DFT results

Formula  System  Functional  Remark  Result
elementary step Al(acac)(CH3)2* → Al(CH3)2* + acac* on Ni(111)  acac: acetylacetonate  rev-vdW-DF2  this method puts whole depositions too far uphill; a pose with a barely broken bond is lower  ΔE of reaction with adsorbates at infinite separation 0.68 eV
hydrogenated amorphous silicon carbide (SiC:H) with 42% H (modelled as Si40C44H60)  reaction Si-C + HCl → Si-Cl + H-C of one molecule with one Si-C bond, at one 1.92 Å bond picked as typical, with the attacked Si bonded to 4 C, and the leaving C to 2 H and 2 Si at angles of 103°, 109° and 120° to the bond  r2SCAN+rVV10  this method missed its lab check on reaction energies; the glass is a bond-switching model  reaction energy ΔE referenced to the isolated molecule and the bare glass, negative if favorable 1.68 eV
decomposition of adsorbed Ir(acac)(CO)2 to adsorbed Ir(CO)2 and adsorbed acetylacetonate on the (100) surface of iridium  acac: acetylacetonate  rev-vdW-DF2  this method puts whole depositions too far uphill  ΔE of reaction with adsorbates at infinite separation -0.58 eV
W(110) with a terrace F density of 3.5 per nm²  etch step *WF5 + *F → WF6(g) (the W is an adatom, and takes F from the terrace), 1.13 nm² cell  RPBE//r2SCAN+rVV10  not checked against measurements  ΔE to the separated products 1.47 eV; energy of reaction forming the adsorbed product, lowest-energy structure found 1.15 eV; desorption energy of the gas-phase product from its most stable adsorbed configuration found 0.33 eV
Si3H8* → SiH3SiH2SiH2* + H* on the Si-terminated tetragonal MoSi2(112) surface with 4.0 N(CH3)2/nm² preadsorbed  1.24 nm² cell  RPBE//rev-vdW-DF2  not checked against measurements  ΔE of reaction with adsorbates at infinite separation 0.08 eV
the reaction AlHI* → AlI* + H* on Al-terminated NiAl(100)  -  optB88-vdW//rev-vdW-DF2  this method puts whole depositions too far uphill  ΔE of reaction with adsorbates at infinite separation -0.36 eV
HfAl2O5 in non-crystalline form  reaction Hf-O + NH3 → Hf-NH2 + H-O of one molecule with one Hf-O bond, at one 2.12 Å bond picked as typical, with the attacked Hf bonded to 6 O, and the leaving O to 2 Al and 1 Hf at angles of 117° and 132° to the bond  r2SCAN on r2SCAN+rVV10 geometries  the same calculation in r2SCAN+rVV10 missed its lab check on reaction energies; a learned potential made the glass; other bonds change too; the search is unsure in glasses with a metal; the attacked bond doesn't fully break  reaction energy ΔE referenced to the isolated molecule and the bare glass, negative if favorable 2.19 eV
fivefold site on the (100) surface of ScF3  ligand transfer F* + HI → I* + HF, which hands I to a top Sc atom (originally bonded to 5 F), 1.62 nm² cell  rev-vdW-DF2//r2SCAN+rVV10  not checked against measurements  reaction energy ΔE = E(separated products) − E(separated reactants) 0.13 eV; reaction energy before product desorption, relative to the separated reactants -0.08 eV; E_des of the gaseous product 0.22 eV
reaction Rh(MeCp)(chd)* + H* → Rh(chd)* + MeCpH* on Rh(100)  MeCpH: 1-methylcyclopentadiene, chd: 1,3-cyclohexadiene  RPBE//rev-vdW-DF2  this method puts whole depositions too far uphill; an adsorbed state has a lower form, perhaps behind a barrier  ΔE of reaction with adsorbates at infinite separation -1.29 eV
Ta(CH3O)4(NH)* dissociation into Ta(CH3O)3(NH)* + CH3O* on the nitrogen-terminated (10-11) surface of ε-TaN  -  optB88-vdW//rev-vdW-DF2  this method puts whole depositions too far uphill  ΔE of reaction with adsorbates at infinite separation -1.15 eV
Ge(100)-(2×1), with one F on each dimer atom  etch step (*Ge)2GeF2 + F(g) → (*Ge)GeF3 + *Ge• (F• breaking the Ge-Ge back bond; once the site has reacted with 1 F2), 1.28 nm² cell  HSE06-D3(BJ)//r2SCAN+rVV10  not checked against measurements; its electronic state is in doubt  reaction energy referenced to the separated reactants -2.83 eV
the reaction CH3OH* → CH2OH* + H* on Si/Ti-terminated Ti5Si3(0001)  -  rev-vdW-DF2  not checked against measurements; the program warned about an electronic state  ΔE of reaction with adsorbates at infinite separation -1.76 eV
the reaction SiH2I2* → SiHI2* + H* on Si-terminated tetragonal WSi2(112) precovered with 4.0 N(CH3)2 per nm²  1.24 nm² cell  rev-vdW-DF2  not checked against measurements  ΔE of reaction with adsorbates at infinite separation -0.40 eV
CH3OH* → CH3O* + H* step on ZrSi2(021) with Si termination and axes c < a < b  -  optB88-vdW//rev-vdW-DF2  not checked against measurements  ΔE of reaction with adsorbates at infinite separation -1.51 eV
Si0.5Ge0.5(100)(2×1) with two Cl per dimer (one on each atom)  etch step (*Si)SiCl3 + *Ge-Cl → *Si-*Ge + SiCl4(g), where the two that stay were already bonded before the step (SiCl4 leaving, with a neighbour's Cl; once the site has reacted with 2 HCl), at the Si that starts bonded to Cl at 2.04, Cl at 2.04, Cl at 2.04 and Si at 2.38 Å, whose 2.38 Å bond breaks, 1.22 nm² cell  rev-vdW-DF2//r2SCAN+rVV10  not checked against measurements; includes the strain of a crowded layer; may include the relief of strain in an etched pit; one random arrangement of the alloy  ΔE (adsorbed products, before desorption) 0.48 eV
otherwise pristine GaP(110) surface  reaction AsH2* + H* → AsH* + H2(g) (elimination from an adsorbed fragment; the group's H leaves with the other site's H) at two bonded surface atoms (Ga-AsH2 and P-H), 1.25 nm² cell  HSE06-D3(BJ)//r2SCAN+rVV10  not checked against measurements  energy of the separated products relative to the initial state 0.84 eV; ΔE to the adsorbed products (before desorption) 0.77 eV; gaseous product desorption energy 0.07 eV
bare InP(110) surface  reaction CBr4(g) → CBr3* + Br* (dissociative adsorption; CBr3 goes to the P atom and Br to the In atom) at two top atoms that face each other across a trough (bare In and bare P), 1.47 nm² cell  rev-vdW-DF2//r2SCAN+rVV10  not checked against measurements; its electronic state is in doubt; other bonds change too  energy of reaction, from isolated reactants to product -1.65 eV
reaction SiHCl3* → SiHCl2* + Cl* on Si-terminated PtSi(011) (axes b < a < c) precovered with 17.7 Pt per nm²  1.58 nm² cell  rev-vdW-DF2  not checked against measurements; an adsorbed state may be short-lived; it may split as it lands  ΔE of reaction with adsorbates at infinite separation -0.85 eV
reaction Si2H6* → 2 SiH3* on Ni/Si-terminated NiSi(111) precovered with 1.9 (EtCp) per nm²  1.54 nm² cell  RPBE//rev-vdW-DF2  not checked against measurements  ΔE of reaction with adsorbates at infinite separation -1.38 eV
reaction Zr(CH3CH(CH2)CH3)F3* → Zr(CH3C(CH2)CH3)F3* + H* on Al-terminated D023-ZrAl3(110)  -  r2SCAN+rVV10//rev-vdW-DF2  this method puts whole depositions too far uphill  ΔE of reaction with adsorbates at infinite separation 0.10 eV
the reaction CH2NH* → CHNH* + H* on Al/Ru-terminated RuAl(110)  -  optB88-vdW//rev-vdW-DF2  not checked against measurements  ΔE of reaction with adsorbates at infinite separation -0.51 eV
the reaction Hf(MeCp)* → Hf(cyclo[C(CH2)CHCHCHCH])* + H* on Hf/N-terminated HfN(100)  -  r2SCAN+rVV10//rev-vdW-DF2  this method puts whole depositions too far uphill  ΔE of reaction with adsorbates at infinite separation -0.50 eV
NH2/OH/NH-terminated a-Si2N2O (1.7, 3.4 and 3.4 groups/nm², respectively)  etch step (*NH)2(*O)Si(OH) + HF(g) + NH3(g) → (*NH)2SiF(OH) + *OH + NH3(g) (HF breaking the Si-O back bond, with NH3 as the proton's relay), at the Si that starts bonded to O at 1.62, O at 1.66, N at 1.70 and N at 1.73 Å, whose 1.66 Å bond breaks, 1.18 nm² cell  r2SCAN+rVV10  not checked against measurements; its edge-sharing tetrahedra may be unusually reactive; one patch of a glass that a learned potential made; one site of one small amorphous model; the surface is metastable, as it has a lower form  reaction energy ΔEr (free reactants → free products) -0.92 eV; energy of the adsorbed products relative to the separated reactants -1.46 eV; desorption energy of the gas-phase product 0.54 eV
dissociation of adsorbed Si2H6 into 2 adsorbed SiH3 on the Si-terminated NbSi2(10-12) surface precovered with 13.7 Si per nm²  1.53 nm² cell  r2SCAN+rVV10//rev-vdW-DF2  not checked against measurements; the layer has a lower arrangement that the search missed  ΔE of reaction with adsorbates at infinite separation -1.22 eV